When Cs2SnBrClI4 (I4mm) is calculated with SevenNet-l3i5+D3(BJ) (machine-learned potential), the average volume per atom is 40 A^3/atom.
When the t-ZrO2(100) surface (5.4 Å thick film) is calculated with MACE-MPA-0 (machine-learned potential), the surface energy σ is 1.5 J m-2. In the lab, ZrO2 (tetragonal, P42/nmc) shows a mean surface energy of 0.9 J/m² (nanostructure, surface enthalpy, nanocrystalline samples, area from XRD crystallite size, oxide melt solution calorimetry).
We ran PET-OMat-S (machine-learned potential) on Mn2Al5 (P4/mbm) and found that its average volume per atom is 15 A^3/atom.
When a cobalt-for-nickel substitution (CoNi) (site 2 of 3) in Ni3PtSi4 (Pm) (substituted fraction x = 1/12) is calculated with DFT-LDA (remark: doubtful: it includes the strain energy of another functional's geometry), the ΔE_sub is -0.4 eV.
When the (100) surface of HfPtGe2 (Pmn21) (7.7 Å film) is calculated with rev-vdW-DF2, the work function is 4.6 eV.
We ran DFT-LDA on CrSBr (Pmmn) and found that its formation enthalpy is -1.0 eV per atom.
When the PbSnSe2(11-20) surface (R-3m) (6.5 Å thick film) is calculated with GGA-PBE, the avg. NN distance rNN is 2.938 Å, the slab thickness d between the centres of the outermost atoms is 4.115 Å and the minimum distance between any two atoms is 2.894 Å.
When the Li3Cl2I(100) surface (I4/mmm) (5.8 Å thick film) is calculated with PET-OMAD-S (machine-learned potential) (remark: doubtful: the cell's symmetry or starting geometry may have kept it from a lower structure), the surface energy σ is 0.3 J m-2.
We ran r²SCAN on a silicon-for-germanium substitution (SiGe) in MnP-type PdGe (Pnma) (dopant: Si, 12.5%) and found that its lattice constant a is 5.747 Å, its b lattice parameter is 3.547 Å, its unit-cell edge length c is 6.269 Å, its average distance from the impurity site to the 8 nearest atoms is 2.614 Å and its per-atom volume change ΔV/V0 is -1.019 %.
When ScAlN2 (R-3m) is calculated with r²SCAN, the computed largest gap near EF is 1.181 eV and the computed electronic gap between occupied and empty levels is 1.181 eV.
When a lutetium-for-hafnium substitution (LuHf) in 1T-HfS2 ((0001)-oriented, in-plane biaxial strain of +3%, 1 of 9 sites doped) is calculated with DFT-LDA (remark: doubtful: it includes the strain energy of another functional's geometry), the ΔE_sub is 0.1 eV.
We ran GGA-PBE on the CdMnTe2(11-20) surface (R3m) (4.6 Å thick film) (remark: not the ground state) and found that its ionization energy is 4.8 eV.